Ga$_4$MnMgSe$_8$ [No. 81] | r²SCAN+rVV10 | Mg RMS displacement per axis at 298 K 0.120 Å | Mn RMS displacement per axis at 298 K 0.119 Å | Ga RMS displacement per axis at 298 K 0.108 Å | Se RMS displacement per axis at 298 K 0.108 Å
KLi2(OH)3 [P21/m] | r²SCAN+rVV10 | K RMS displacement per axis at 298 K 0.137 Å | Li RMS displacement per axis at 298 K 0.116 Å | O RMS displacement per axis at 298 K 0.120 Å | H RMS displacement per axis at 298 K 0.162 Å
DyNa$_3$Cl$_6$ [No. 14] | r²SCAN+rVV10 | Na RMS displacement per axis at 298 K 0.190 Å | Dy RMS displacement per axis at 298 K 0.125 Å | Cl RMS displacement per axis at 298 K 0.169 Å
CaLaFeTaO6 [Pc] | r²SCAN+U | Ca RMS displacement per axis at 298 K 0.090 Å | La RMS displacement per axis at 298 K 0.078 Å | Fe RMS displacement per axis at 298 K 0.072 Å | Ta RMS displacement per axis at 298 K 0.061 Å | O RMS displacement per axis at 298 K 0.087 Å
rhombohedral boron nitride | r²SCAN+rVV10 | B RMS displacement per axis at 298 K 0.079 Å | N RMS displacement per axis at 298 K 0.084 Å
CrPrGe$_3$ [No. 194] | r2SCAN | Pr RMS displacement per axis at 298 K 0.092 Å | Cr RMS displacement per axis at 298 K 0.081 Å | Ge RMS displacement per axis at 298 K 0.084 Å
Hf$_4$CN$_3$ [No. 166] | r2SCAN | Hf RMS displacement per axis at 298 K 0.052 Å | C RMS displacement per axis at 298 K 0.057 Å | N RMS displacement per axis at 298 K 0.061 Å
PdSrTeO$_6$ [No. 149] | r2SCAN | Sr RMS displacement per axis at 298 K 0.085 Å | Pd RMS displacement per axis at 298 K 0.064 Å | Te RMS displacement per axis at 298 K 0.065 Å | O RMS displacement per axis at 298 K 0.088 Å